DFT results

| formula | space group | functional | result |
|---|---|---|---|
| Ga3Ba4Si | Pmm2, orthorhombic | MS-B86bl | N(E) within ~0.2 eV of EF 0.988 states/eV per atom |
| TbPtP | F-43m | BEEF-vdW | maximum local spin moment 5.752 Bohr magnetons |